When a surface Hf atom (bonded to 7 O; 1.9 Å below the adsorbate-free surface's top heavy atom) beside reacted ClF3 (split into ClF2 (on Hf) and F (on Hf)) on HfO$_{2}$($\bar{1}$11) (monoclinic, hydroxylated, 2.3 terminal OH nm⁻² + 2.3 bridging OH nm⁻²) (0.76 nm⁻² coverage) is calculated with r²SCAN ΔSCF on r²SCAN+rVV10 geometries (remark: its lab check passed, but had no case like this; its calibration, in a metal, may not carry over; other products may be lower; less sure for a transition metal in a compound), the Hf 4f7/2 core-electron binding energy (CEBE) from the adsorbate-free substrate's vacuum level on a scale anchored to one measured line is 21.48 eV.